Formula; Space group; Functional; Density [g/cc]; Mean NN distance [Å]; a-axis length [Å]; Cell parameter along the c axis [Å]; ⟨dNN⟩ (Ga site, 3-fold coordination) [Å]
Ba2 Cu1 Ga2 Zn1; P-6m2, no. 187; r²SCAN; 5.430; 2.845; 4.345; 10.16; 2.508